Calculated properties

DFT-PBEsol gives La₂FeTiS₆ (space group Fm3̄m) a mean atomic volume of 19 A^3/atom.
HSEsol predicts that Mn₂PI (space group P6̄m2) (remark: not the ground state) has a total magnetic moment per atom of 2.4 μB per atom.
DFT-r2SCAN predicts that BaCaTi₂O₆ (space group P4/mmm) has a heat of formation of -3.4 eV per atom.
DFT-r2SCAN gives FeNiB₂ (space group I4̄m2) (remark: doubtful: it includes the strain energy of another functional's geometry) a heat of formation of -0.2 eV per atom.
DFT-PBE gives V₂TaNbO₈ (space group C2/m) a heat of formation of -2.5 eV per atom.
DFT (LDA) predicts that Ga₄TeSeS₂ (space group P3m1) (remark: without LO-TO splitting) has a top zone-centre optical mode of 331 cm⁻¹.
PBE+D3(BJ) gives ordered MoSe₁.₅Te₀.₅ (space group P3m1) (uniaxial [0001] strain of +1.5%, laterally clamped) (remark: doubtful) a static εr of 16.
DFT (LDA) predicts that HfPtSSe₃ (space group P3m1) (remark: doubtful: it includes the strain energy of another functional's geometry) has a heat of formation of -0.9 eV per atom.
DFT-PBE gives Fe3Pt2Ni3 (space group Pmmm) (+3% shear strain between [100] and [010]) a mean NN distance of 2.577 Å, a minimum first-shell distance around Fe of 2.577 Å and a largest Fe–ligand distance in the first coordination shell of 2.656 Å.
PET-OMat-S (machine-learned potential) gives ordered Zr₀.₅Ti₀.₅O₂ (space group P2₁2₁2) (biaxially strained by -1.5% in the (010) plane) a strain energy of 5.217 meV per atom and an average in-plane normal stress (+ tensile, − compressive) of -4.951 GPa.
r²SCAN+SOC predicts that PtSi2C2Sn (space group Imm2) has a calculated band gap of 0.0 eV.
DFT-PBE gives Lu₂Mn₃Co₄ (space group R3̄m) a total magnetic moment per atom of 0.9 μB per atom.